First-principles data

When lithium beryllium silicate (Li2BeSiO4) (I-4, #82) (temperature: 300, mass of: Be, mass: 183.8) is calculated with Boltzmann equation in r2SCAN, with Be's mass set to 183.8, the share of the lattice thermal conductivity that is tunnelling between modes at 300 K by the Boltzmann equation in r2SCAN, with one element's mass changed is 1.55 %, the share of the heat-carrying phonons' scattering that is by four-phonon collisions at 300 K by the Boltzmann equation in r2SCAN, with one element's mass changed is 2.8 %, the free path beyond which half of the heat is carried at 300 K by the Boltzmann equation in r2SCAN, with one element's mass changed is 120.7 nm, the lattice thermal conductivity along a at 300 K by the Boltzmann equation in r2SCAN, with one element's mass changed is 16.70 W/(m K), the lattice thermal conductivity along b at 300 K by the Boltzmann equation in r2SCAN, with one element's mass changed is 16.70 W/(m K) and the lattice thermal conductivity along c at 300 K by the Boltzmann equation in r2SCAN, with one element's mass changed is 20.42 W/(m K).